| crystal | case | theory | remark | result |
|---|---|---|---|---|
| CH₃NH₂* → CH₃* + NH₂* step on Al-terminated D0₂₃ ZrAl₃(110) | - | rev-vdW-DF2 | not checked against measurements | surface reaction energy ΔE, each adsorbate in its own cell -1.15 eV |
| loss of one I atom from adsorbed AlI₂ to the surface, forming AlI* and I*, on Al-terminated NiAl(100) | - | RPBE//rev-vdW-DF2 | this method puts whole depositions too far uphill; an adsorbate has partly split | surface reaction energy ΔE, each adsorbate in its own cell -0.90 eV |
| the reaction SiCHCH2* → CH2CH* + Si* on Al/Cu-terminated θ-CuAl2(101) | - | r2SCAN+rVV10//rev-vdW-DF2 | not checked against measurements | surface reaction energy ΔE, each adsorbate in its own cell -0.19 eV |
| α-cristobalite SiO₂(101) with 4.9 Q3 silanols (single Si-OH) per nm² | reaction O-GaEt2* + O3 → O-GaEt(OOOEt)* (oxidant's insertion; following O-H* + GaEt3 → O-GaEt2* + C2H6; the grafted Ga is bonded to one O and one OH of the surface), periodic surface cell, 1.63 nm² | rev-vdW-DF2//r2SCAN+rVV10 | not checked against measurements | energy of reaction, from isolated reactants to product -2.96 eV; reaction energy at the most stable site found, from separated reactants to product -3.11 eV |
| Co(tmeda)Cl₂* + SiCl₃* → Co(tmeda)Cl* + SiCl₄* on CoSi₂(110) (Co/Si-terminated) | tmeda: tetramethylethylenediamine | optB88-vdW//rev-vdW-DF2 | this method puts whole depositions too far uphill | surface reaction energy ΔE, each adsorbate in its own cell 0.29 eV |
| elementary step CH₃CH₂I* → C₂H₅* + I* on C₂H₅-precovered Ru(0001) (4.9 C₂H₅/nm²) | cell cross-section 1.02 nm^2 | RPBE//rev-vdW-DF2 | not checked against measurements; the layer has a lower arrangement that the search missed; the search may have missed a lower arrangement of the layer | surface reaction energy ΔE, each adsorbate in its own cell -0.92 eV |
| fragmentation of adsorbed Si₃H₈ into adsorbed SiH₃SiH₂SiH₂ and one hydrogen adatom on the Si-terminated (111) face of C54 TiSi₂ precovered with iodine at an areal density of 5.9 atoms/nm² | cell cross-section 1.36 nm^2 | rev-vdW-DF2 | not checked against measurements; it may split as it lands; the surface itself rearranges; an adsorbed state may be short-lived; the layer has a lower arrangement that the search missed | surface reaction energy ΔE, each adsorbate in its own cell -0.47 eV |
| hydroxylated α-Al₂O₃(1-102) with 4.1 terminal and 4.1 bridging OH per nm² | etch step *Al + *OH + HCl(g) + H2O(g) → *Al-Cl + H2O(g) + H2O(g) (HCl turning OH into H2O, with H2O as the proton's relay), supercell cross-section 1.22 nm² | HSE06-D3(BJ)//r2SCAN+rVV10 | not checked against measurements; the path is probably at a poor site | energy of reaction for infinitely separated reactants and products -0.12 eV; energy of reaction from infinitely separated reactants to surface-bound products prior to desorption -2.27 eV |
| clean Ge(001)-(2×1) apart from the reaction site | reaction CH3* + H* → CH4(g) (recombinative desorption) at the two atoms of one dimer (Ge-CH3 and Sn-H), periodic surface cell, 2.56 nm² | RPBE//r2SCAN+rVV10 | not checked against measurements; the surface rearranged as it relaxed | reaction energy with products at infinite separation -0.18 eV; energy change of reaction up to the adsorbed products -0.07 eV; E_des of the gaseous product -0.11 eV |
| the reaction CCN* → CN* + C* on Ni/Si-terminated NiSi(111) | - | RPBE//rev-vdW-DF2 | not checked against measurements; the surface itself rearranges | surface reaction energy ΔE, each adsorbate in its own cell 0.56 eV |
| the reaction SiH3Cl* → SiH2Cl* + H* on Ru/Si-terminated CsCl-type RuSi(110) precovered with 2.1 tmm per nm² | 0.97 nm² cell, tmm: trimethylenemethane | rev-vdW-DF2 | not checked against measurements; it may split as it lands | surface reaction energy ΔE, each adsorbate in its own cell -0.17 eV |
| H loss from adsorbed cyclopentadienyl to give cyclo[CCHCHCHCH]* and H* on Pt(111) | - | rev-vdW-DF2 | not checked against measurements | surface reaction energy ΔE, each adsorbate in its own cell 0.78 eV |
| splitting of surface-bound SiH₂Cl₂ into surface-bound SiHCl₂ and H on the Co/Si-terminated (100) face of CoSi already carrying 4.3 PF₃ adsorbates per square nanometer | cell cross-section 1.17 nm^2 | RPBE//rev-vdW-DF2 | not checked against measurements | surface reaction energy ΔE, each adsorbate in its own cell 0.06 eV |
| otherwise H-covered GaN(000-1) | reaction SiH3* + H* → SiH4(g) (recombinative desorption) at two neighbouring top atoms (N-SiH3 and N-H), H on three top atoms in four, 1.05 nm² cell | rev-vdW-DF2//r2SCAN+rVV10 | not checked against measurements | reaction energy with products at infinite separation 5.19 eV |
| reaction SiH₄* → SiH₃* + H* on Si-terminated NiSi₂(111) precovered with 1.7 PF₃ per nm² | cell cross-section 1.15 nm^2 | RPBE//rev-vdW-DF2 | not checked against measurements; an adsorbed state may be short-lived | surface reaction energy ΔE, each adsorbate in its own cell -0.71 eV |
| H-containing amorphous SiOCN (11 at.% H, simulated as Si₄₀O₄₀N₁₈C₁₀H₁₄) | reaction Si-N + HBr → Si-Br + H-N of one molecule with one Si-N bond, cleavage of one typical 1.73 Å bond between the attacked Si (bonded to 3 O, 1 N) and N (bonded to 3 Si, at 115° and 122° to the cleaved bond) | rev-vdW-DF2 on r2SCAN+rVV10 geometries | the same calculation in r2SCAN+rVV10 missed its lab check on reaction energies; the glass is a bond-switching model | reaction energy relative to the gas-phase molecule and the pristine glass (negative = exothermic) 0.60 eV |
| GaF₃(01-12) with one added GaF₃ unit | ligand transfer F* + SiCl2(CH3)2 → Cl* + SiFCl(CH3)2, which hands Cl to the added Ga atom (originally bonded to 6 F), 2.01 nm^2 surface supercell | r2SCAN+rVV10 | not checked against measurements; the product has a lower form | reaction energy at infinite separation of both reactants and products -0.46 eV |
| bare W(110) facet | reaction SiCl4 → SiCl3* + Cl* (dissociative adsorption), periodic surface cell, 1.13 nm² | RPBE//r2SCAN+rVV10 | not checked against measurements; other bonds change too | energy of reaction, from isolated reactants to product -1.73 eV |
| amorphous InGaZnO₄ with an OH coverage of 6.9 nm⁻² | etch step *Zn + *OH + HF(g) + NH3(g) → *Zn-F + H2O(g) + NH3(g) (HF turning OH into H2O, with NH3 as the proton's relay, with its F going to Zn), 1.16 nm^2 surface supercell | RPBE//r2SCAN+rVV10 | not checked against measurements; one patch of a glass that a learned potential made; the product is barely a minimum; the surface is metastable, as it has a lower form | energy change from the separated reactants to the products as adsorbed, desorption not included -0.86 eV |
| splitting of adsorbed AlH(CH₃)₂ into adsorbed Al(CH₃)₂ and one hydrogen adatom on Al-terminated RuAl(100) with aluminum predeposited at an areal density of 14.9 atoms/nm² | cell cross-section 1.07 nm^2 | RPBE//rev-vdW-DF2 | this method puts whole depositions too far uphill; the layer is metastable | surface reaction energy ΔE, each adsorbate in its own cell 0.11 eV |
| the reaction SiClF2* → SiClF* + F* on Si-terminated ZrSi2(021) (axes c < a < b) | - | rev-vdW-DF2 | not checked against measurements | surface reaction energy ΔE, each adsorbate in its own cell -0.07 eV |
| Al(CH₃)₂Cl* → Al(CH₃)₂* + Cl* on η2-CuAl(001) (Al/Cu-terminated, axis convention b < c < a) | - | optB88-vdW//rev-vdW-DF2 | this method puts whole depositions too far uphill | surface reaction energy ΔE, each adsorbate in its own cell 0.15 eV |
| reaction Al(CH3)* → Al* + CH3* on Al-terminated Al3Ti(110) precovered with 10.7 C per nm² | cell cross-section 1.4 nm^2 | optB88-vdW//rev-vdW-DF2 | this method puts whole depositions too far uphill; the surface itself rearranges; the layer rearranges into a lower form than its reference; the layer has a lower arrangement that the search missed; may include a further rebuilding of the surface | surface reaction energy ΔE, each adsorbate in its own cell 0.13 eV |
| the reaction SiHBr3* → SiBr3* + H* on Si-terminated Mo5Si3(110) | - | r2SCAN+rVV10//rev-vdW-DF2 | not checked against measurements | surface reaction energy ΔE, each adsorbate in its own cell -1.22 eV |
| the reaction Ir(CH2CHCH2)3* + H* → Ir(CH2CHCH2)2* + CH3CHCH2* on Ir(100) | - | r2SCAN+rVV10//rev-vdW-DF2 | this method puts whole depositions too far uphill | surface reaction energy ΔE, each adsorbate in its own cell -3.80 eV |
| β-Si₃N₄(0001) with surface densities of 6.0 NH₂/nm² and 6.0 NH/nm² | etch step (*N)2TiF2 + HF(g) + H2O(g) → (*N)TiF3 + *NH + H2O(g) (HF breaking the Ti-N back bond, with H2O as the proton's relay; once the site has reacted with 1 HF; Ti in place of the reacting Si atom; the site also has a dative bond to *NH2), 1.50 nm^2 surface supercell | r2SCAN+rVV10 | not checked against measurements; other bonds change too | overall reaction energy at the most favorable site found, separated reactants to separated products -1.65 eV |
| reaction HfCp2N* → HfCpN* + (Cp)* on Hf/N-terminated HfN(100) | - | optB88-vdW//rev-vdW-DF2 | this method puts whole depositions too far uphill; an adsorbate's ring lies on the surface, and has nearly left its metal | surface reaction energy ΔE, each adsorbate in its own cell 0.02 eV |
| the reaction Ta(CH3O)(NH3)* → Ta(CH3O)(NH2)* + H* on N-terminated ε-TaN(10-11) | - | rev-vdW-DF2 | this method puts whole depositions too far uphill | surface reaction energy ΔE, each adsorbate in its own cell -1.56 eV |
| reaction Rh(CH2CHCHCH2)(Cp)* + O* → Rh(CH2CHCHCH2)* + cyclo[CH(O)CHCHCHCH]* on Rh(211) | - | RPBE//rev-vdW-DF2 | this method puts whole depositions too far uphill | surface reaction energy ΔE, each adsorbate in its own cell -0.61 eV |
| otherwise clean Si₀.₅Ge₀.₅(001)-2×1 | reaction Cl* + H* → HCl(g) (recombinative desorption) at the two atoms of one dimer (Si-Cl and Si-H), periodic surface cell, 2.46 nm² | rev-vdW-DF2//r2SCAN+rVV10 | not checked against measurements; one random arrangement of the alloy | reaction energy with products at infinite separation 2.55 eV |
| fluorinated β-Ga₂O₃(010) with 11.6×10¹⁴ F/cm² | ligand transfer F* + SiBr(CH3)3 → Br* + SiF(CH3)3, which hands Br to a top Ga atom (originally bonded to 3 F and 2 O), 1.37 nm^2 surface supercell | r2SCAN+rVV10 | not checked against measurements; the ligand ends on another atom; the surface is metastable, as it has a lower form | reaction energy at infinite separation of both reactants and products -0.89 eV; desorption energy (E_des) of the gas-phase product 0.58 eV |
| the reaction SiH3CH3* → CH3* + SiH3* on Si-terminated NbSi2(10-12) precovered with 13.7 Si per nm² | 1.53 nm² cell | rev-vdW-DF2 | not checked against measurements; the surface itself rearranges; the layer rearranges into a higher form than its reference, and a lower one may exist; the layer has a lower arrangement that the search missed | surface reaction energy ΔE, each adsorbate in its own cell -0.90 eV |